| Compound | Space group | Method | Lowest zone-centre optic mode frequency (negative when imaginary) [1/cm] |
|---|---|---|---|
| Pt4NbW3 | I4/mmm | PBEsol | 72.83 |